Calculated properties

Cd4Hg3Te7 (C2), Zn substituting for Cd (site 3 of 4), 1 in 8 / DFT-HSE06 / calculated largest E_g near the Fermi energy: 0.751 eV / calculated ε(lowest unoccupied) − ε(highest occupied): 0.751 eV
In3GaAs2Sb2 (C2), Al substituting for In (site 2 of 2), 1 in 12 / DFT-HSE06 / calculated largest E_g near the Fermi energy: 0.529 eV / calculated ε(lowest unoccupied) − ε(highest occupied): 0.529 eV